Fm-3m CaTe(100) on P42/mnm SnO2(100) was studied in r2SCAN+rVV10, where its separation work equals 0.62 J m⁻², its d_min (film–substrate) equals 2.33 Å and its interface dipole equals -1.10 eV.
Within r2SCAN meta-GGA, C49-TiSi2 on Si(001), with segregated Ba is found to have a γ_int of 1.37 J m⁻².
R-3m As(0001) on Pnnm CrB4(001) was studied in r2SCAN+rVV10, where its separation work equals 1.43 J m⁻², its d_min (film–substrate) equals 2.13 Å and its Φ(As) − Φ(CrB₄) equals -0.55 eV.
Within r2SCAN+rVV10, Fm-3m NdSb(100) on R3m MoS2(0001) is found to have a d_min (film–substrate) of 3.16 Å and an interface dipole of -0.64 eV.
Sc3CoC4 on Si(111) was studied in r2SCAN meta-GGA, where its γ_int equals 0.37 J m⁻².
Within r2SCAN+rVV10 with HSE06 band edges, C2/m Ca3V2O8(100) on I4/mmm K2HgO2(110) is found to have a valence band offset E_v(Ca₃V₂O₈) − E_v(K₂HgO₂) of -1.84 eV and a conduction band offset E_c(Ca₃V₂O₈) − E_c(K₂HgO₂) of -0.13 eV.
trigonal La₂O₃(0001) on top of chalcopyrite MgGeAs₂(110) was studied in r2SCAN+rVV10 with HSE06 band edges, where its valence band offset E_v(La₂O₃) − E_v(MgGeAs₂) equals -2.09 eV and its conduction band offset E_c(La₂O₃) − E_c(MgGeAs₂) equals 1.67 eV.
hexagonal Ru(0001) deposited on trigonal Ge₂Sb₂Te₅(0001) was studied in r2SCAN+rVV10 with HSE06 band edges (remark: this method failed a lab check: a barrier's change between two metals on one substrate), where its n-SBH equals 0.01 eV and its p-SBH equals 0.32 eV.
hexagonal Zr(0001) deposited on cubic FeS₂(100) was studied in r2SCAN+rVV10 with HSE06 band edges (remark: this method failed a lab check: a barrier's change between two metals on one substrate), where its n-SBH equals 0.41 eV and its p-SBH equals 1.83 eV.
Within r2SCAN+rVV10 with HSE06 band edges, Fm-3m Cu(110) on Ama2 Sr2SnS4(010) (remark: this method failed a lab check: a barrier's change between two metals on one substrate) is found to have an n-SBH of 0.96 eV and a p-SBH of 2.62 eV.
Within r2SCAN+rVV10, a bcc Nb(110)/orthorhombic YF₃(111) stack is found to have a d_min (film–substrate) of 2.15 Å and an interface dipole of 1.33 eV.
a WC-type ZrTe(101̄0)/half-Heusler ZrCoBi(100) stack was studied in r2SCAN+rVV10 (remark: this method failed a lab check: work of separation), where its separation work equals 1.43 J m⁻².
crystalline WAlC2 on amorphous HfO2 with 4.5 O/nm² between them was studied in r2SCAN with HSE06 band edges (remark: a learned potential made the glass; doubtful), where its p-SBH equals 4.125 eV.
the LaSi₂/AlN(0001) interface was studied in r2SCAN meta-GGA, where its γ_int equals 1.59 J m⁻².
Within r2SCAN meta-GGA, the ZrB₂/SiGe(001) interface is found to have a γ_int of 1.90 J m⁻².
chalcopyrite AgAlTe₂(110) on top of chalcopyrite CuInTe₂(110) was studied in r2SCAN+rVV10 with HSE06 band edges (remark: not checked against measurements), where its valence band offset E_v(AgAlTe₂) − E_v(CuInTe₂) equals -0.44 eV and its conduction band offset E_c(AgAlTe₂) − E_c(CuInTe₂) equals 0.69 eV.